Co(CH3NC(CH2)NCH3)(Me-amd) adsorbed on Si-terminated CoSi2(111), Me-amd: N,N'-dimethylacetamidinate by rev-vdW-DF2 => shortest interfacial Co–Si bond, adsorbate Co to surface Si 2.32 Å, shortest Co-Co bond length at the adsorbate/surface interface 2.55 Å, shortest interfacial N–Si bond, adsorbate N to surface Si 1.84 Å, shortest interfacial N–Co bond, adsorbate N to surface Co 2.12 Å, length of the longest C-C bond within the adsorbed species 1.51 Å, maximum Co–N bond distance in the adsorbate 2.25 Å
Co(CH3CH(CH3)NC(CH3)NC(CH3)CH3)(iPr-amd) adsorbed on Co/Si-terminated CoSi(100), iPr-amd: N,N'-diisopropylacetamidinate by rev-vdW-DF2 (remark: some starts fell apart, so it may be short-lived) => shortest interfacial Co–Si bond, adsorbate Co to surface Si 2.20 Å, shortest Co-Co bond length at the adsorbate/surface interface 2.55 Å, shortest interfacial C–Co bond, adsorbate C to surface Co 2.09 Å, shortest interfacial N–Co bond, adsorbate N to surface Co 1.91 Å, shortest interfacial N–Si bond, adsorbate N to surface Si 1.94 Å, length of the longest C-C bond within the adsorbed species 1.54 Å